First-principles data

| compound | space group | system | functional | remark | result |
|---|---|---|---|---|---|
| Pd2ZnIn | Fm-3m | - | DFT (LDA) | - | DOS within ~0.4 eV of E_F 0.357 states/eV per atom |
| Al2B3As3Sb2(010) surface | Imm2 | 5.6-Å-thick slab | DFT (r2SCAN) | doubtful: the cells may differ in a second way, such as a distortion that only some of them made, so their differences needn't come from the stated change | γ_surf 0.88 J/m2 |
| VAlF5 | Immm | (001) surface, 7.6 Å film | HSEsol | - | VBM depth below vacuum 8.04 eV |
| wolframite-type nickel molybdate | - | substitutional Pd on the Ni site, substituted fraction x = 1/4 | DFT (r2SCAN) | - | a-axis length 4.596 angstrom; unit-cell edge length b 5.707 angstrom; cell parameter along the c axis 4.902 angstrom; ΔV/V (per-atom volumes) 2.007 % |
| aluminium niobate | I41md | - | SevenNet-0 (machine-learned potential) | - | C44 102.0 GPa; Hill-averaged Poisson ratio 0.298; speed of sound (longitudinal, polycrystalline) 8.395 km/s; transverse acoustic velocity v_T in polycrystalline form 4.502 km/s; Debye temperature Θ_D from the average sound velocity 679.4 K |
| Rb3TaSe2Po2(110) surface | Fmm2 | 17.0-Å-thick slab | DFT (r2SCAN) | - | γ_surf 0.17 J/m2 |
| Y3Pt2PdIn2Sn | Amm2 | - | DFT (r2SCAN) | - | a-axis length 3.806 angstrom; unit-cell edge length b 13.26 angstrom; cell parameter along the c axis 7.710 angstrom; ρ 9.486 g cm⁻³; mean nearest-neighbour distance 2.861 angstrom; smallest interatomic separation 2.733 angstrom |
| LaFeSi2(100) surface | Cmcm | 10.3-Å-thick slab | BEEF-vdW | - | calculated electronic band gap 0.00 eV |
| ScMnGe(001) surface | P4/nmm | 13.4-Å-thick slab | DFT (r2SCAN) | - | net magnetic moment μ 1.26 μ_B/atom |
| ZrSi2 | Cmcm | Sc substituting for Zr, 25% Sc | r²SCAN+SOC | doubtful: the average over energy may be far from the value at the Fermi level itself, and can even change the other way | DOS within ~0.4 eV of E_F 0.184 states/eV per atom |
| CeOsSi3 | I4mm | (100) surface, 8.3 Å film | DFT (PBEsol) | - | work function Φ 4.26 eV |
| Y4RuPt3(110) surface | P4/mmm | 12.1-Å-thick slab | r²SCAN+SOC | - | work function Φ 3.43 eV |
| SnPb2Se4 | Cm | - | rVV10 | - | volume 30.2 A^3/atom |
| ScSi2TaO8 | I-4 | neutral Ta-on-Si antisite (site 1 of 2), vs. pure elements, 24 atoms/cell | DFT (PBEsol) | - | defect formation energy 1.77 eV |
| BeAg2SnSe4 | I-42m | substitutional Zn on the Be site, substituted fraction x = 1/4 | hybrid DFT (HSE06) | - | calculated maximum gap around the Fermi energy 0.741 eV; calculated energy gap between occupied and unoccupied states 0.741 eV |
| Ta9VMo6 | P4mm | middle dopant pair | hybrid DFT (HSE06) | - | DOS within ~0.4 eV of E_F 0.747 states/eV per atom |